With GGA-PBEsol, we obtain for tin-site silicon in Ba₅In₂Sn in Fmmm (1 in every 4 substituted) an average DOS within approximately ±0.4 eV of the Fermi level of 1.057 states/eV per atom.